First-principles data

Sr2Cu3Zn in Fmmm, orthorhombic was studied in r2SCAN, where its shear modulus equals 20.0 GPa, its Young's modulus equals 52.7 GPa, its Poisson ratio equals 0.32, its density equals 5.22 g/cm³, its hydrostatic bulk modulus equals 46.0 GPa and its universal anisotropy index equals 0.14. Ca3La2UP6 in C2/m was studied in r2SCAN+rVV10, where its calculated least direct gap equals 0.71 eV and its calculated band gap with spin-orbit coupling equals 0.64 eV.